Calculated properties

With transition-state theory on r2SCAN+rVV10, we obtain for (2,4-dimethylpentadienyl)(ethylcyclopentadienyl)ruthenium adsorbed on a full inhibitor layer of bis(dimethylamino)dimethylsilane (bound by SiMe2(NMe2)2 + H* → SiC4H12N* + C2H7N; 0.7 per nm²) on methylated amorphous SiO2 as a model for SiOCH, with 2.8 Si–CH3 nm⁻² and 1.4 OH nm⁻² (1.45 nm² of surface per supercell) (remark: not checked against measurements; one patch of a glass that a learned potential made; the slab may have a lower form; with estimated vibrations) an Arrhenius activation energy Ea,des for desorption of the intact molecule, T = 250 °C of 0.62 eV, a log10 of the desorption prefactor of the molecularly adsorbed species in s⁻¹ at 250 °C of 18.9, a log10 of the rate constant for non-dissociative desorption in s⁻¹ at 150 °C of 11.5 and a log10 of the rate constant for non-dissociative desorption in s⁻¹ at 250 °C of 12.9. With transition-state theory on ωB97M-V//r2SCAN+rVV10, we obtain for tricarbonyl(2,3-dimethylbutadiene)ruthenium adsorbed on a full inhibitor layer of acetylacetone (enol) (bound by Hacac + NH2* → C5H7O2* + NH3; 3.4 per nm²), less one molecule per cell, on amorphous Si3N4 with surface densities of 4.3 NH2 and 4.3 NH per nm² (1.16 nm² of surface per supercell) (remark: not checked against measurements; one patch of a glass that a learned potential made; the slab has a lower form; with estimated vibrations) an Arrhenius activation energy Ea,des for desorption of the intact molecule, T = 250 °C of 0.75 eV, a log10 of the rate constant for non-dissociative desorption in s⁻¹ at 150 °C of 9.5, a log10 of the rate constant for non-dissociative desorption in s⁻¹ at 250 °C of 11.3 and a log10 of the rate constant for non-dissociative desorption in s⁻¹ at 350 °C of 12.4. With transition-state theory on r2SCAN+rVV10, we obtain for pivalic acid adsorbed on pristine Ru(0001) (1.01 nm² of surface per supercell) an Arrhenius activation energy Ea,des for desorption of the intact molecule, T = 250 °C of 1.21 eV, a log10 of the desorption prefactor of the molecularly adsorbed species in s⁻¹ at 250 °C of 17.4, a log10 of the rate constant for non-dissociative desorption in s⁻¹ at 150 °C of 3.0, a log10 of the rate constant for non-dissociative desorption in s⁻¹ at 250 °C of 5.8, a log10 of the rate constant for non-dissociative desorption in s⁻¹ at 350 °C of 7.6 and a log10 of the rate constant for non-dissociative desorption in s⁻¹ at 450 °C of 8.9. With transition-state theory on optB88-vdW//r2SCAN+rVV10, we obtain for SiH2I2 adsorbed on a full inhibitor layer of (dimethylamino)trimethylsilane (bound by SiMe3(NMe2) → SiC5H14N* + ½ H2; 2.0 per nm²), less one molecule per cell, on pristine W(110) (1.48 nm² of surface per supercell) (remark: not checked against measurements; with estimated vibrations) an Arrhenius activation energy Ea,des for desorption of the intact molecule, T = 400 °C of 3.06 eV, a log10 of the rate constant for non-dissociative desorption in s⁻¹ at 250 °C of -12.2, a log10 of the rate constant for non-dissociative desorption in s⁻¹ at 400 °C of -5.6 and a log10 of the rate constant for non-dissociative desorption in s⁻¹ at 550 °C of -1.5.